{"compound": "pristine (111) facet of Cu", "system": "ordered monolayer of the thiol C2H6S (R-SH → RS* + ½ H2, R = ethyl), 4.55 molecules/nm², 1 per cell", "method": "rev-vdW-DF2", "remark": "not checked against measurements", "φ (uncoated substrate) [eV]": 5.07}
{"compound": "pristine (110) facet of Mo", "system": "ordered monolayer of the phosphonic acid C6H7O3P (R-PO(OH)2 → RPO3H* + ½ H2, R = phenyl), 4.77 molecules/nm², 2 per cell", "method": "optB88-vdW on rev-vdW-DF2 geometries", "remark": "not checked against measurements; noisy by about 0.05 eV", "φ (uncoated substrate) [eV]": 4.85}